Computed values

According to RPBE//r2SCAN+rVV10, the etch step *RuF4 + *F → RuF5(g) (the Ru is an adatom, and takes F from the terrace) on (0001) surface of ruthenium carrying 1.0 F per nm² on the terrace (cell area 1.01 nm²) (remark: not checked against measurements; its electronic state is in doubt) has a reaction energy to the adsorbed product in its lowest form found of 0.22 eV. According to r2SCAN+rVV10//rev-vdW-DF2, the Langmuir–Hinshelwood step Zn(C2H5)* + WF6* → Zn(C2H5)F* + WF5* on W(110) (remark: this method puts whole depositions too far uphill; an adsorbed state has a lower form, perhaps behind a barrier; an adsorbate has partly split) has a reaction energy E_rxn, non-interacting separate adsorbates of -1.94 eV. According to optB88-vdW//rev-vdW-DF2, the reaction Ti(CH3CH(CH3)O)(CH3C(CH3)O)* → Ti(CH3CH(CH3)O)* + CH3C(CH3)O* on Si-terminated C49-TiSi2(021) (axes a < c < b) (remark: this method puts whole depositions too far uphill; the surface itself rearranges) has a reaction energy E_rxn, non-interacting separate adsorbates of 0.59 eV. According to ωB97M-V//r2SCAN+rVV10, the reaction SiMe3(NMe2) → SiMe3* + NMe2* (dissociative adsorption) on bare α-quartz SiO2(0001), closed by siloxane bridges (1.44 nm² cell) (remark: not checked against measurements; may be largely strain) has an E(product) − E(separated reactants) of 2.75 eV. At the RPBE//rev-vdW-DF2 level, the surface dissociation step HCO* + * → CH* + O* on Al/Sc-terminated Al3Sc(111) (remark: not checked against measurements) shows a reaction energy E_rxn, non-interacting separate adsorbates of -1.71 eV. According to rev-vdW-DF2, HCOOH* + F* -> HCOO* + HF* on Mo (111) (remark: not checked against measurements) has a reaction energy E_rxn, non-interacting separate adsorbates of 0.45 eV. According to r2SCAN+rVV10//rev-vdW-DF2, the surface dissociation step Rh(C2H5)(PF3)2* + * → Rh(C2H4)(PF3)2* + H* on Al/Rh-terminated RhAl(110) (remark: this method puts whole depositions too far uphill) has a reaction energy E_rxn, non-interacting separate adsorbates of -0.39 eV. According to rev-vdW-DF2, Al(CH3CH(CH2)CH3)Cp* → Al(CH3CH(CH2)CH3)* + Cp* on Al/Ni-terminated NiAl(110) (* = adsorbed) (remark: this method puts whole depositions too far uphill) has a reaction energy E_rxn, non-interacting separate adsorbates of -0.13 eV. At the RPBE//r2SCAN+rVV10 level, the reaction SbH3(g) → SbH2* + H* (dissociative adsorption) at neighbouring atoms of two dimers in one row (bare Si and bare Si) on otherwise H-terminated Si(001)-(2×1) (surface supercell of 2.36 nm²) (remark: not checked against measurements) shows an E(product) − E(separated reactants) of -2.36 eV. According to r2SCAN+rVV10, the reaction RuO4 → RuO4* (between the inhibitors) at a full inhibitor layer of trichloro(propyl)silane (bound by Si(nPr)Cl3 → SiC3H7Cl2* + Cl*; 2.0 per nm²) on clean Cu(111) (supercell area of 1.48 nm²) (remark: not checked against measurements; the inhibitors move aside, over an unknown barrier) has an energy change of reaction from isolated reactants to adsorbed products of -3.85 eV. At the rev-vdW-DF2//r2SCAN+rVV10 level, the reaction [C2H3O2]* + MoF6 → F* + [C2H3O2]MoF5* at a full inhibitor layer of acetic acid (bound by AcOH → C2H3O2* + ½ H2; 5.6 per nm²), less one molecule per cell, on bare TiN(100) (1.78 nm² cell) (remark: not checked against measurements; other bonds change too) shows an energy change of reaction from isolated reactants to adsorbed products of -1.38 eV. According to optB88-vdW//r2SCAN+rVV10, the reaction butanal → C4H7O* + H* (by C-H scission) on bare Co(0001) (0.84 nm² cell) (remark: not checked against measurements) has an energy change of reaction from isolated reactants to adsorbed products of -1.36 eV. According to optB88-vdW//rev-vdW-DF2, the reaction CH2CHCH2* → CH2CHCH* + H* on Ir(111) (remark: not checked against measurements) has a reaction energy E_rxn, non-interacting separate adsorbates of -0.02 eV. At the optB88-vdW//r2SCAN+rVV10 level, the reaction [C5H7O2]* + Hf(NMe2)4 → NMe2* + [C5H7O2]Hf(NMe2)3* (Hf(NMe2)4 = tetrakis(dimethylamido)hafnium) at a full inhibitor layer of acetylacetone (enol) (bound by Hacac + OH* → C5H7O2* + H2O; 3.3 per nm²) on amorphous HfO2 surface with an OH density of 6.7 nm⁻² (supercell area of 1.19 nm²) (remark: not checked against measurements; a product has no bond to the surface, and might desorb; one patch of a glass that a learned potential made) shows an energy change of reaction from isolated reactants to adsorbed products of -0.85 eV. According to optB88-vdW//rev-vdW-DF2, the SiHF3* → SiHF2* + F* step on the Si-terminated PtSi(011) slab (axes b < a < c) (remark: not checked against measurements) has a reaction energy E_rxn, non-interacting separate adsorbates of -0.93 eV. At the HSE06-D3(BJ)//r2SCAN+rVV10 level, the reaction pyrrole → NC4H4* + H* (by N-H scission, opening one of the surface's Si-N bonds) on amorphous Si3N4 with 4.3 NH2 and 4.3 NH per nm² (1.16 nm² cell) (remark: not checked against measurements; its edge-sharing tetrahedra may be unusually reactive; one patch of a glass that a learned potential made; the slab has a lower form) shows a ΔE, separated reactants → adsorbed products, annealed surface of -0.72 eV. At the rev-vdW-DF2 level, the reaction CCHC* → CHC* + C* on Rh(111) precovered with 4.0 CO per nm² (A = 1.01 nm²) (remark: not checked against measurements) shows a reaction energy E_rxn, non-interacting separate adsorbates of 0.16 eV. According to r2SCAN+rVV10, the reaction O-H* + Mo(PhEt)2 → O-Mo(PhEt)(PhEt·H)* (Mo(PhEt)2 = bis(ethylbenzene)molybdenum) at a full inhibitor layer of acetic acid (bound by AcOH + OH* → C2H3O2* + H2O; 5.4 per nm²) on amorphous Al2O3 with 7.2 OH per nm² (1.11 nm² cell) (remark: not checked against measurements; a spectator ligand has slipped on or left its metal; one patch of a glass that a learned potential made; the reference layer relaxed to a lower form; the slab has a lower form) has an energy change of reaction from isolated reactants to adsorbed products of 2.41 eV. At the r2SCAN+rVV10 level, the reaction SiH2Cl* → SiH2* + Cl* (decomposition of an adsorbed fragment; the group's Cl moves to a surface Ge atom that is three or more bonds from its site, and its Si atom bonds to a surface Ge atom that is two bonds from its site) at the two atoms of one dimer (Ge-SiH2Cl and Ge-Cl) on otherwise clean Ge(001)-2×1 (2.56 nm² cell) (remark: not checked against measurements; a state with two lone dangling bonds may have a lower, spin-polarized form; other bonds change too) shows a Δ_rE of 0.45 eV. At the RPBE//rev-vdW-DF2 level, the surface dissociation step CH3NCHCH* + * → CH3NCHC* + H* on Co/Si-terminated CoSi(100) (remark: not checked against measurements) shows a reaction energy E_rxn, non-interacting separate adsorbates of 0.14 eV. According to rev-vdW-DF2, the elementary step HCO* + * → CO* + H* on Al3Ti(110) with Al termination (remark: not checked against measurements) has a reaction energy E_rxn, non-interacting separate adsorbates of -0.03 eV. At the RPBE//rev-vdW-DF2 level, the surface step TiHF3* + H* → TiF3* + H2* on γ-TiAl(110) terminated by Al (remark: this method puts whole depositions too far uphill; may include the slab's own magnetism) shows a reaction energy E_rxn, non-interacting separate adsorbates of 0.92 eV.